compound  symmetry  theory  relative mass loss Δm/m0 for the first F2 release step [%]
monoclinic RhSrF7  #12  r2SCAN  5.9
monoclinic FeCaF5  #15  r²SCAN+U  10.0
cubic NiK2F6  #225  r2SCAN  15.1